r2SCAN+rVV10 gives I41/amd Sn(100) grown on R-3 ZnSnF6(01-12) (remark: this method failed a lab check: work of separation) a separation work of 0.300 J/m^2.

r2SCAN+rVV10 gives Fm-3m RbCl(110) grown on P21/m ZrSe3(001) a separation work of 0.206 J/m^2, a shortest interatomic distance across the interface of 3.52 Å and an interfacial dipole shift of -0.0859 eV.